Computed values

Dilute-limit Sr incorporation in AlB2-type ZrB₂ was studied in DFT-r2SCAN, where its E_sol(Sr_Zr) equals 1.71 eV, its ΔH_sol(Sr on Zr site) at saturation equals 2.94 eV and its change in supercell volume on replacing one zirconium atom with strontium equals 8.8 Å^3.